Al(C2H5)Cl2 adsorbed on the Al/Co termination of CoAl(110) by rev-vdW-DF2 (remark: some starts fell apart, so it may be short-lived) -> minimum bond length from adsorbed-species aluminum to surface cobalt 2.34 Å, shortest Al_ads–Al_surf distance 3.12 Å, minimum bond length from adsorbed-species chlorine to surface aluminum 2.55 Å, minimum bond length from adsorbed-species chlorine to surface cobalt 2.37 Å, intramolecular Al–C bond length of the adsorbed species 1.98 Å, d_C–C of the adsorbed species 1.53 Å